Simulation summary

At the GGA-PBEsol level, Zn2TiSiO6 [No. 146] shows a hole mass (harmonic mean over directions) of 2.236 m_e.

According to r2SCAN meta-GGA, HfGe2Si3N8 [Pm] (-0.8% biaxial strain in the (100) plane) (remark: doubtful) has a hole mass (harmonic mean over directions) of 1.366 m_e.

According to DFT-LDA, ilmenite-type ZnTiO3 [R-3] has a hole mass (harmonic mean over directions) of 1.405 m_e.

At the GGA-PBEsol level, WMoO6 [No. 25] (uniaxial strain ∥ [001]: +1.5%) (remark: doubtful: the gap is so narrow that the bands may be inverted) shows a hole mass (harmonic mean over directions) of 1.640 m_e.